Calculated properties

r2SCAN ΔSCF run on cubic indium oxide, Mo_In–Mg_In pair, charge +2, on the In site with 6 O at 2.18 Å and the In site with 6 O at 2.13 to 2.23 Å, atom: Mo with 6 O at 1.82 to 2.16 Å, part of the defect (remark: such values missed their lab check, which had only other elements; less sure, as charge may have moved towards the hole) finished: Mo 3d core-level binding energy shift relative to substitutional Mo on the In site in charge state +3 = -0.37 eV, final-state component of the Mo 3d CLS (vs. Mo_In with q = +3) = 0.01 eV